First-principles data

Mn₂SnS₄ (space group Cmmm) was studied in r2SCAN+rVV10, where its effective hole mass m_h* along the direction of largest mass equals 1.27 m₀, its vertical energy spacing from the valence band edge to the next band below equals 0.18 eV, its smallest vertical gap to the next band up among states near the conduction band edge equals 1.73 eV and its minimum energy spacing between the highest and second-highest valence bands near the band edge equals 0.08 eV.
Within r2SCAN+rVV10, Cs₂NaGaAs₂ (space group Ibam) is found to have a net spin moment of 0.00 Bohr magnetons per atom.
LuMgF₅ (space group P2₁2₁2₁) was studied in r2SCAN, where its static relative permittivity equals 9.2.
Within isotropic Eliashberg theory in PBEsol, antifluorite Rh₂P is found to have an isotropic Migdal–Eliashberg critical temperature of 0.0 K. In experiments on it, the superconducting temperature is 1.3 K (C1, formula printed as PRh2).